Q: What does r2SCAN give for a neutral Si interstitial in ThPt2Si2 in P4/nmm (30-atom cell, from the pure elements)?
A: The formation energy E_f is 3.45 eV.

Q: What does MACE-MPA-0 (machine-learned potential) give for a neutral native O interstitial (O_i) in zinc oxide (ZnO) (36-atom simulation cell, O-rich chemical potentials)?
A: The formation energy E_f is 1.67 eV.

Q: What does PET-OMat-S (machine-learned potential) give for a neutral S-on-Se antisite (S_Se) (site 2 of 2) in trigonal Pt3S2Se4 in P-3m1, no. 164 (36 atoms per supercell, pure elements as reference) (remark: doubtful: it includes the strain energy of another functional's geometry)?
A: The formation energy E_f is -0.04 eV.

Task: estimate the r2SCAN result for a neutral N-site vacancy (V_N) (next to 2 Hf, 2 Nb and 2 Zr) in monoclinic Hf2Zr3NbN6 in P2/m, no. 10 (24 atoms per supercell, pure elements as reference).
Answer: formation energy E_f 2.96 eV

Q: What does PBE+D3(BJ) give for a neutral W vacancy in WMoS4 in R3m (24-atom cell, from the pure elements)?
A: The formation energy E_f is 6.43 eV.

Q: What does RPBE give for a neutral Ir vacancy in half-Heusler IrMnSb in F-43m (24-atom cell, from the pure elements) (remark: doubtful: it includes the strain energy of another functional's geometry)?
A: The formation energy E_f is 0.66 eV.

Task: estimate the PBEsol result for a neutral Ga-on-P antisite (Ga_P) (site 1 of 2) in rhombohedral ordered GaP0.5As0.5 in R3m, no. 160 (32 atoms per supercell, pure elements as reference).
Answer: formation energy E_f 2.10 eV

Q: What does PBE give for a neutral Au-on-Sn antisite (Au_Sn) in ζ′-Au5Sn (24-atom simulation cell, Sn-rich chemical potentials) (remark: doubtful)?
A: The formation energy E_f is 0.57 eV.

Task: estimate the r²SCAN+SOC result for a neutral Zn-on-Ge antisite (Zn_Ge) in rhombohedral CaCdZn4Ge2 in R-3m, no. 166 (32 atoms per supercell, pure elements as reference) (remark: doubtful: it includes the strain energy of another functional's geometry).
Answer: formation energy E_f 0.19 eV

Q: What does PBE give for a neutral Ca-on-Mg antisite (Ca_Mg) in monoclinic CaMgH4 in P21/m, no. 11 (24 atoms per supercell, pure elements as reference)?
A: The formation energy E_f is -0.92 eV.

Task: estimate the MS2 result for a neutral Li interstitial (Li_i) in trigonal Al3NP2 in P3m1, no. 156 (24 atoms per supercell, pure elements as reference) (remark: doubtful: it includes the strain energy of another functional's geometry).
Answer: formation energy E_f 0.06 eV

Task: estimate the MEAM (force field) result for a neutral monovacancy (V_Li) (site 2 of 2) in 9R lithium in R-3m, no. 166 (48 atoms per supercell, pure elements as reference).
Answer: formation energy E_f 0.50 eV

Q: What does PBE+D3(BJ) give for a neutral Se-site vacancy (V_Se) (site 5 of 5) in trigonal Bi6TeSe5 in P3m1, no. 156 (36 atoms per supercell, pure elements as reference)?
A: The formation energy E_f is 1.77 eV.

Q: What does SevenNet-0+D3(BJ) (machine-learned potential) give for a neutral native O interstitial (O_i) in orthorhombic BaSrHf2O6 in Cmmm, no. 65 (30 atoms per supercell, pure elements as reference)?
A: The formation energy E_f is 2.82 eV.

Task: estimate the LDA result for a neutral C interstitial (C_i) in tetragonal Nb3Sb in P42/mmc, no. 131 (Nb-rich chemical potentials, 32 atoms per supercell, biaxial ε∥ = -2.4% in (001)).
Answer: formation energy E_f 2.48 eV

Q: What does r2SCAN give for a neutral Co-site vacancy (V_Co) (site 1 of 2) in monoclinic Co3NiSi8 in C2/m, no. 12 (36 atoms per supercell, pure elements as reference)?
A: The formation energy E_f is 2.52 eV.